hybrid DFT (HSE06) run on monoclinic ZrO2, Nb–Cl defect pair (Nb_Zr–Cl_O), charge +1, spin 1/2, on the O site with 3 Zr at a mean 2.09 Å, about C1 symmetry, nucleus: Zr with 7 O at 2.05 to 2.26 Å, 3.48 Å from the atom with the most spin (remark: hardly checked against measurements for such a metal; the isotropic part is numerically unsure by about 3 MHz; the isotropic part lacks core polarization) finished: principal ⁹¹Zr hyperfine value (smallest in size) = -7.20 MHz, principal ⁹¹Zr hyperfine value (middle in size) = -8.32 MHz, principal ⁹¹Zr hyperfine value (largest in size) = -9.57 MHz
r2SCAN+rVV10 run on hydroxylated α-Al2O3(0001) slab carrying 15.3 bridging OH groups per square nanometre, reaction O-H* + O-Ga(OH)2* → (O)2Ga(OH)* + H2O (condensation; following O-H* + GaMe3 → O-GaMe2* + CH4 and then O-GaMe2* + H2O → O-GaMe(OH)* + CH4 and then O-GaMe(OH)* + H2O → O-Ga(OH)2* + CH4; the grafted Ga is bonded to one O and one OH of the surface), slab area 1.37 nm² per cell (remark: charges from the smooth valence density) finished: Bader charge of the reacting Ga atom at the transition state = 1.92 e, Bader charge of the reacting H atom at the transition state = 0.63 e
r2SCAN with semicore states run on amorphous ternary oxide containing gallium and zinc in a mole ratio of 2 to 1, Ga atom (bonded to 4 O at 1.81 to 1.91 Å) (the lower in coupling of 2 such), non-defective cell, melt-quench realization 7 (remark: such values missed their lab check; a learned potential made the glass) finished: quadrupole coupling C_Q of ⁷¹Ga = -23.6 MHz
harmonic transition-state theory on optB88-vdW//rev-vdW-DF2 run on reaction Ru(acac)2(CO)2* → Ru(CH3C(O)CC(CH3)O)(acac)(CO)2* + H* on Al-terminated RuAl(100) precovered with 1.9 acac per nm², 1.61 nm² cell, acac: acetylacetonate (remark: the same calculation in rev-vdW-DF2 missed its lab check on clean surfaces' barriers; an adsorbed state may be short-lived; may be too fast, as any rise to the separated fragments isn't counted) finished: log10 of the forward rate constant in s⁻¹ (200 °C) = 6.7, log10 of the forward rate constant in s⁻¹ (300 °C) = 7.7, log10 of the forward rate constant in s⁻¹ (400 °C) = 8.4
optB88-vdW//rev-vdW-DF2 run on the reaction Co(iPr-amd)2* → Co(CH3CH(CH3)NC(CH3)NC(CH3)CH3)(iPr-amd)* + H* on Co/Si-terminated CoSi(100) precovered with 0.6 iPr-amd per nm², 1.56 nm² cell, iPr-amd: N,N'-diisopropylacetamidinate (remark: the same calculation in rev-vdW-DF2 missed its lab check on clean surfaces' barriers; DFT didn't follow the whole path) finished: energy of the transition state relative to the gas-phase reactant = -1.64 eV, energy of the transition state less that on the clean surface, both relative to the gas = 1.96 eV
DFT (PBEsol) run on polar Pca2₁ phase of Hf0.5Zr0.5O2 with 9.38 cat.% Y and 9.38 cat.% V, mechanically free, single Hf13Zr13Y3V3O64 SQS, monodomain, long axis as 1, polarization as 3, sign of P taken from the fluorite reference (remark: not checked against measurements; the polar phase is strongly distorted; uncertain, as one strain is very soft) finished: piezoelectric constant d31 = -41.7 pm/V, piezoelectric constant d32 = -16.7 pm/V, piezoelectric constant d15 = -165.1 pm/V, piezoelectric constant d24 = 1.5 pm/V
r2SCAN+rVV10 run on bare wurtzite ZnO(10-10), reaction BCl3 → BCl2* + Cl* (dissociative adsorption), slab area 1.34 nm² per cell (remark: charges from the smooth valence density) finished: total Bader charge of the atoms that came from the gas (at the transition state) = 0.15 e, total Bader charge of the atoms that came from the gas (with the products adsorbed) = 0.21 e
DFT (PBEsol) run on Nb replacing Hf in the TiN(001) / a-HfO2 / TiN(001) stack with 5.2 O atoms per nm² in excess, mixed N/O site (1 N, 7 O), 2.6 Å from the electrode's outermost plane at interface 1, 8.6×10¹³ cm⁻² (remark: one site in one model; only its sign was checked against measurements) finished: shift of the electron barrier (positive if the effective work function rises) = -0.14 eV
r2SCAN with semicore states run on amorphous In-Ga-Zn-O (In:Ga:Zn = 1:1:2), Ga atom (bonded to 4 O at 1.82 to 1.86 Å) (the highest in coupling of 3 such), non-defective cell, melt-quench realization 7 (remark: such values missed their lab check; a learned potential made the glass) finished: quadrupole coupling C_Q of ⁷¹Ga = 22.3 MHz
hybrid DFT (HSE06) run on wurtzite GaN (P63mc), As on N's site next to B on Ga's site, net spin 0 μB at charge +2 and 1 μB at charge +1 (remark: one vibration describes it poorly; such values missed their lab check) finished: Huang Rhys factor (charge +2, from the geometry of charge +1) = 20, effective phonon energy (charge +2, along the +2/+1 configuration coordinate) = 33 meV, Huang Rhys factor (charge +1, from the geometry of charge +2) = 47, effective phonon energy (charge +1, along the +2/+1 configuration coordinate) = 40 meV, emission width at 0 K (electron capture at charge +2) = 0.46 eV
hybrid DFT (HSE06) run on beta-Ga2O3, Fe–F defect pair (Fe_Ga–F_O), charge-state-specific ground-state geometry (remark: the pair may not be bound; not checked against measurements) finished: relaxation volume (charge +2, Fermi level at the valence band top) = 0.9 Å³, relaxation volume (charge +2, Fermi level at the conduction band bottom) = 15.7 Å³
harmonic transition-state theory on optB88-vdW//rev-vdW-DF2 run on reaction Rh(EtCp)(cod)* → Rh(cyclo[C(CHCH3)CHCHCHCH])(cod)* + H* on Rh(111) precovered with 5.7 NH per nm², 1.57 nm² cell, cod: 1,5-cyclooctadiene (remark: the same calculation in rev-vdW-DF2 missed its lab check on clean surfaces' barriers; any barrier to entering the layer is left out; may be too fast, as any rise to the separated fragments isn't counted) finished: log10 of the reaction probability per collision from the gas (300 °C, if the layer doesn't block it) = -5.9